Computed values

1. zinc-blende ZnSe, carbon-on-zinc substitution (C_Zn): DFT (r2SCAN) (remark: this charge state isn't settled) d_min(C–Se), q = +1 2.00 Å, C off-site displacement, q = +1 0.38 Å, d_min(C–Se), q = -1 1.92 Å, C off-site displacement, q = -1 1.75 Å, d_min(C–Se), q = -3 1.88 Å, C off-site displacement, q = -3 2.76 Å
2. B3-type AlN with cation-site occupancies of 8.33% Mg and 4.17% Ta, zero stress, one Al₄₂Mg₄Ta₂N₄₈ special quasirandom structure (SQS): HSE06 on r2SCAN+rVV10 geometries (remark: this method missed its lab check) theoretical band-gap energy (counting any defect levels) 2.79 eV
3. the asymmetric 88° grain boundary (9 2 -1)/(-4 3 -19) in C11b WSi2: DFT (r2SCAN) largest interstitial void radius (void center to nearest nucleus) 2.29 Å
4. isolated F⁰–Na⁰ atom pair, lowest electronic state found, classical scattering, repulsive part of the potential, vs. center-of-mass energy: scalar-relativistic LDA (remark: not checked against measurements) transport cross-section σ_tr at E = 100 eV 1.84 Å², transport cross-section σ_tr at E = 300 eV 0.920 Å², transport cross-section σ_tr at E = 1000 eV 0.405 Å², transport cross-section σ_tr at E = 3000 eV 0.156 Å²
5. single Ru adatom on a clean WC(0001) slab terminated by W: transition-state theory on RPBE with r2SCAN+rVV10's prefactor (remark: the same calculation in r2SCAN+rVV10 missed its lab check on barriers) surface-diffusion hop rate per path, lowest-barrier direction, 25 °C 61 s⁻¹, surface-diffusion hop rate per path, lowest-barrier direction, 100 °C 9200 s⁻¹, surface-diffusion hop rate per path, lowest-barrier direction, 250 °C 2.8e+06 s⁻¹, surface-diffusion hop rate per path, lowest-barrier direction, 400 °C 6.6e+07 s⁻¹
6. gaseous AlBr3(thf)⁺, doublet, cation of: tribromo(tetrahydrofuran)aluminium: ωB97X-D3(BJ) zero-point vibrational energy 3.378 eV
7. beta-Ga2O3 in C2/m, N on O's site next to N on O's site, in its lowest form at each charge: hybrid DFT (HSE06) (remark: not checked against measurements) lowest principal elastic dipole moment at charge 0 (positive sign: defect expands the lattice) -8.5 eV, intermediate eigenvalue of the elastic dipole tensor in charge state 0 (positive for lattice expansion) 6.1 eV, elastic dipole tensor, max. principal value (q = 0, > 0 for expansion) 7.6 eV
8. bixbyite In2O3 in Ia-3, interstitial O, charge -1, spin 1/2, about C1 symmetry, nucleus: O with 4 In at 2.14 to 2.21 Å, 2.67 Å from the atom with the most spin: hybrid DFT (HSE06) (remark: this charge is never the stable one) principal component of A(¹⁷O) with the smallest absolute value -1.87 MHz, intermediate-magnitude principal value of the ¹⁷O hyperfine tensor -2.09 MHz, principal component of A(¹⁷O) with the largest absolute value -25.5 MHz, core contribution to the ¹⁷O Fermi contact term 6.46 MHz
9. normal Al-O bond near the interface of a-Al₂O₃ on a-InGaZn₄O₇, 1.3 Å into the amorphous Al2O3 from interface 2, total charge 0, reaction: Al-O + H2 → Al-H + H-O: hybrid DFT (HSE06) (remark: one path at one site in one model; more than one step, with one saddle converged; not checked against measurements) forward activation energy 2.29 eV, back-reaction barrier, E_b,rev 0.39 eV
10. H/Ru(0001) (1 ML, fcc hollow), surface Ru atom (bonded to H and 9 Ru, and to O of the adsorbate; level with the adsorbate-free surface's top heavy atom) beside intact adsorbed O3, adsorbed at an areal density of 0.99/nm²: r2SCAN+rVV10 (remark: at best metastable, as a reacted form is lower; a bond of the surface opens) d_Ru-H 1.94 Å, shortest Ru-Ru bond distance 2.60 Å, d_max(Ru–Ru) 2.78 Å, ruthenium–oxygen bond distance to the adsorbate 2.02 Å
11. gaseous Cu(NH3), name: amminecopper: ωB97M-V without VV10//ωB97X-D3(BJ) dipole moment μ 4.88 D
12. OH-terminated m-ZrO₂(1̄11) (4.5 bridging OH nm⁻²), C atom (bonded to 3 H and Si; one of 6 alike) of intact adsorbed SiMe3(NHSiMe3), adsorbed at an areal density of 0.75/nm²: HSE06 ΔSCF on r2SCAN+rVV10 geometries (remark: its lab check passed, but had no case like this; a bond of the surface opens) C 1s XPS binding energy referred to the vacuum level of the surface before adsorption and calibrated to a single measured peak 289.23 eV